Li₂Ag₂TiS₄ in C222, orthorhombic | HSE12s+SOC | average volume per atom 25.7 Å^3/atom
Ca₂YS₃ in P3̄m1, trigonal | r2SCAN | formation enthalpy -2.41 eV/atom
VMo₂TaS₈ in Pmm2, orthorhombic | r2SCAN+D3(BJ) | wavenumber of the lowest-lying optical phonon at the Brillouin zone centre (negative if imaginary) 27.06 cm⁻¹
CoPS in Pmn21, +1% uniaxial strain along [100] | optB88-vdW (remark: doubtful: the gap is so narrow that the bands may be crossed or inverted) | calculated E_gap 0.11 eV [measured: unstrained CoPS (pyrite-type derivative, tetragonal): band gap 0.4 eV (298 K)]
BaCu2O2 in I41/amd, +4.5% shear strain between [100] and [001] | PBEsol | energy relative to the unstrained structure 1.735 meV/atom | τ 0.777 GPa
NbFeNiGa in I4̄m2, tetragonal | r2SCAN+rVV10 | average volume per atom 13.1 Å^3/atom
L12 Pt₃Ag in Pm3̄m, cubic, +1.6% [001] uniaxial strain, lateral dimensions fixed | HSE06 | calculated E_gap 0.00 eV
AgCoSeS in Cm, monoclinic | PBEsol | formation enthalpy -0.29 eV/atom